[one-shot HSE06 on r2SCAN+rVV10 orbitals and geometries] free-standing (001) slab of monoclinic (P21/c) ZrO₂ with 6 cation layers, 2×1 cell, bare, 2 Y and 1 V_O per 54 Å² cell with Y substituted for Zr, dopants in the outermost cation layer (remark: not checked against measurements): solution energy relative to bixbyite Y₂O₃ and monoclinic ZrO₂ = 0.046 eV per Y
[PBEsol on r2SCAN+rVV10 geometries] free-standing (1̄11) slab of monoclinic (P21/c) Hf₀.₅Zr₀.₅O₂ with 6 cation layers, Hf and Zr in alternate planes, bare, doped with 1 Y for Hf and 1 interstitial H per 44 Å² cell, dopants in the middle layers (remark: not checked against measurements): E_sol (bixbyite Y₂O₃ and H₂O consumed, monoclinic HfO₂ released) = 0.043 eV per Y, absolute value of the change in the vacuum potential jump on dopant incorporation = 0.17 eV